Calculated properties

Compound	System	Theory	Remark	Mean length of the stretching bonds [Å]
α-cristobalite SiO₂(101) slab bearing 4.9 single silanols (≡Si-OH) per square nanometer of surface	band of the C-H stretch of CH3 bonded to N (mixed with the symmetric C-H stretch of CH3 bonded to N; the lower in wavenumber of 2 such; one mode per cell) at the reacting site after the step Zr-O-H* + Hf(NMe2)4 → Zr-O-Hf(NMe2)3* + HNMe2 (earlier: ZrCl4 binds at O-H and loses Cl as HCl, then H2O replaces the grafted group's Cl with OH, releasing HCl (three times)), 1.6 nm² cell	rev-vdW-DF2	the product may have lower forms	1.112